Calculated properties

[r2SCAN] La2Ni2Al in Immm: electrons per atom (filled shells, La 5d) = 2.4, band centre from the Fermi level (filled shells, La 5d) = -2.05 eV, electrons per atom (filled shells, La 4f) = 0.2, band centre from the Fermi level (filled shells, La 4f) = -1.45 eV, electrons per atom (filled shells, Ni 3d) = 8.9, band centre from the Fermi level (filled shells, Ni 3d) = -1.82 eV
[r2SCAN] strontium nitride (Sr3N2) in R-3c, no. 167: electrons per atom (filled shells, N 2p) = 4.8, band centre from the valence band top (filled shells, N 2p) = -0.69 eV
[r2SCAN] zeta-dimanganese nitride in Pbcn, no. 60: electrons per atom (filled shells, Mn 3d) = 5.5, band centre from the Fermi level (filled shells, Mn 3d) = -3.19 eV, electrons per atom (filled shells, N 2p) = 4.4, band centre from the Fermi level (filled shells, N 2p) = -5.83 eV
[r2SCAN] CaAl2Si6O16 in P1, no. 1: electrons per atom (filled shells, Al 3p) = 0.7, band centre from the valence band top (filled shells, Al 3p) = -3.36 eV, electrons per atom (filled shells, Si 3p) = 0.9, band centre from the valence band top (filled shells, Si 3p) = -4.87 eV, electrons per atom (filled shells, O 2p) = 5.2, band centre from the valence band top (filled shells, O 2p) = -2.97 eV
[r2SCAN+rVV10] CsK2BP2 in C2/c, no. 15: electrons per atom (filled shells, Cs 5p) = 5.9, band centre from the valence band top (filled shells, Cs 5p) = -8.96 eV, electrons per atom (filled shells, K 3p) = 6.0, band centre from the valence band top (filled shells, K 3p) = -14.42 eV, electrons per atom (filled shells, B 2p) = 2.6, electrons per atom (filled shells, P 3p) = 4.2
[r2SCAN] VFeRh2 in I4/mmm, no. 139: electrons per atom (filled shells, V 3d) = 3.8, band centre from the Fermi level (filled shells, V 3d) = -2.10 eV, electrons per atom (filled shells, Fe 3d) = 6.5, band centre from the Fermi level (filled shells, Fe 3d) = -3.40 eV, electrons per atom (filled shells, Rh 4d) = 8.3, band centre from the Fermi level (filled shells, Rh 4d) = -3.03 eV
[r2SCAN+U] PbNiIn2O6 in R3, no. 146: electrons per atom (filled shells, Pb 6s) = 0.9, band centre from the valence band top (filled shells, Pb 6s) = -7.17 eV, electrons per atom (filled shells, Pb 6p) = 0.9, band centre from the valence band top (filled shells, Pb 6p) = -3.53 eV, electrons per atom (filled shells, Ni 3d) = 8.2, band centre from the valence band top (filled shells, Ni 3d) = -2.32 eV
[r2SCAN] ScFeZn11 in C2/m, no. 12: electrons per atom (filled shells, Sc 3d) = 2.3, band centre from the Fermi level (filled shells, Sc 3d) = -1.63 eV, electrons per atom (filled shells, Fe 3d) = 7.0, band centre from the Fermi level (filled shells, Fe 3d) = -2.64 eV, electrons per atom (filled shells, Zn 3d) = 10, band centre from the Fermi level (filled shells, Zn 3d) = -7.80 eV
[r2SCAN] CaPd2F8 in C2/m, no. 12: electrons per atom (filled shells, Pd 4d) = 7.9, band centre from the valence band top (filled shells, Pd 4d) = -2.44 eV, electrons per atom (filled shells, F 2p) = 5.6, band centre from the valence band top (filled shells, F 2p) = -3.02 eV
[r2SCAN+rVV10] C19H12ClN3O in P-1: electrons per atom (filled shells, C 2p) = 2.7, band centre from the valence band top (filled shells, C 2p) = -5.26 eV, electrons per atom (filled shells, H 1s) = 0.7, band centre from the valence band top (filled shells, H 1s) = -6.38 eV, electrons per atom (filled shells, O 2p) = 4.6, band centre from the valence band top (filled shells, O 2p) = -3.96 eV
[r2SCAN+U] Ni2(OH)3Cl in R-3m, no. 166: electrons per atom (filled shells, Ni 3d) = 8.2, band centre from the valence band top (filled shells, Ni 3d) = -2.95 eV, electrons per atom (filled shells, O 2p) = 5.2, band centre from the valence band top (filled shells, O 2p) = -4.01 eV, electrons per atom (filled shells, H 1s) = 0.3, band centre from the valence band top (filled shells, H 1s) = -6.68 eV
[r2SCAN+U] Np(BF4)3 in P63/m, no. 176: electrons per atom (filled shells, F 2p) = 5.5, band centre from the valence band top (filled shells, F 2p) = -5.76 eV